First-principles data

aluminum nitride (AlN)
functional: HSE06
theoretical least direct gap: 5.62 eV
density: 3.28 g/cm³
energy above competing phases: -1506 meV/atom
expt.: band gap 6.2 eV (wurtzite, 298 K), density 3.26 g/cm³ (point group 6mm)

Mn3FeTa2N6 [No. 4]
functional: HSE06
theoretical least direct gap: 2.24 eV
theoretical band gap with spin-orbit coupling: 2.01 eV

NiMo4S8 [P63mc]
functional: HSE06
theoretical least direct gap: 1.45 eV
theoretical band gap with spin-orbit coupling: 0.59 eV

Zr2O2SeS [No. 4]
functional: HSE06
theoretical least direct gap: 3.80 eV

LiAlS2 [P-4m2]
functional: HSE06
theoretical least direct gap: 4.38 eV

SrPbSiO5 [No. 15]
functional: HSE06
theoretical least direct gap: 3.32 eV

aluminum tetraoxycarbide (Al4CO4) [No. 4]
functional: HSE06
theoretical least direct gap: 3.75 eV

Ag3VSe4 [No. 215]
functional: HSE06
theoretical least direct gap: 1.81 eV
theoretical band gap with spin-orbit coupling: 1.54 eV